First-principles data

Si(111)-Cl surface, reaction H2(g) + Cl* → H* + HCl(g) (exchange with a surface group; the two bonds swap partners) at a surface Si atom, 1.15 nm² cell by r2SCAN+rVV10 (remark: not checked against measurements; a higher saddle may lie on the way) => activation energy from the adsorbed state 2.25 eV, transition-state energy relative to the separated reactants 2.22 eV, activation energy of the reverse reaction starting from the adsorbed products 1.64 eV